First-principles data

At the HSE level, Mo₃InLiK₂O₁₂ (P2₁) shows a calculated E_g^dir of 5.35 eV and a calculated band gap including spin-orbit coupling of 5.30 eV.

According to HSE, ZrNpSr₂S₆ (P2₁/c) has a calculated E_g^dir of 2.52 eV.

At the HSE level, HgPbCaO₄ (P2/m) shows a calculated E_g^dir of 1.69 eV, a calculated band gap including spin-orbit coupling of 1.38 eV and a calculated lowest direct energy gap with spin–orbit effects of 1.68 eV.

According to HSE, MnCa₂Se₃ (Pnma) has a calculated E_g^dir of 2.72 eV.